First-principles data

Task: estimate the PET-OMat-S (machine-learned potential) result for tetragonal perovskite strontium hafnium oxide (under biaxial strain of -0.75% in the (110) plane).
Answer: V/N 14 Å^3/atom